First-principles data

Task: estimate the DFT (r2SCAN) result for SrSc7As4S4 (R-3m).
Answer: atomic volume 20 Å^3/atom

Q: What does DFT (r2SCAN) give for HgB4Se4 (P-3m1)?
A: The rigidity modulus is 28 GPa and the modulus of elasticity is 67 GPa.

Task: estimate the DFT (r2SCAN) result for Pd3B2(321) surface (Ia-3).
Answer: γ_surf 1.3 J/m²

Task: estimate the DFT (r2SCAN) result for Mg2AlNbO6 (R3).
Answer: net spin moment 0.0 μB per atom

Task: estimate the DFT (r2SCAN) result for Sc2ThN3 (P-3m1).
Answer: density ρ 7.57 g cm⁻³, energy relative to competing phases 147 meV per atom, cohesive energy 6.61 eV/atom and density of states at the Fermi level 0.24 per eV per atom

Q: What does DFT (r2SCAN) give for Mn2Co2GeSi (P4mm)?
A: The density ρ is 6.88 g cm⁻³, the energy relative to competing phases is 96 meV per atom, the cohesive energy is 4.36 eV/atom and the density of states at the Fermi level is 0.35 per eV per atom.

Task: estimate the DFT (r2SCAN) result for Zr2Zn3 (I4/mmm).
Answer: net spin moment 0.0 μB per atom

Q: What does DFT (r2SCAN) give for K2PtAu3 (R-3m)?
A: The heat of formation is -0.3 eV/atom.

Task: estimate the DFT (r2SCAN) result for HgZr4N3 (R-3m).
Answer: computed VBM–CBM gap 0.0 eV

Q: What does DFT (r2SCAN) give for Zr4ON3(201) surface (Cmmm)?
A: The γ_surf is 1.5 J/m².

Q: What does DFT (r2SCAN) give for Mg4Co7Ge (P-3m1)?
A: The computed VBM–CBM gap is 0.0 eV.

Task: estimate the DFT (r2SCAN) result for K8Zn8Mo12O47(O2) (P1).
Answer: atomic volume 15 Å^3/atom